Computed values

Formula	System	Functional	Remark	Harmonic vibrational wavenumber ν̃ [cm^-1]
amorphous SiO2 with 4.1 OH per nm²	band of the bend of OH bonded to Si (the highest in wavenumber of 3 such; one mode per cell) at the reacting site before the step O-H* + SiMe3(NC4H8) → O-SiMe2(NC4H8)* + CH4, 1.5 nm² cell	PBEsol	such values missed their lab check in r2SCAN+rVV10; one small patch, and a learned potential made the glass	1121